Calculated properties

V$_{12}$CdHgGe$_2$ (space group Fm$\bar{3}$) / GGA-PBE (remark: doubtful: it includes the strain energy of another functional's geometry) / enthalpy of mixing ΔH$_{mix}$ from the Pm$\bar{3}$ end members V$_6$HgGe and V$_6$CdGe: -1.844 meV/atom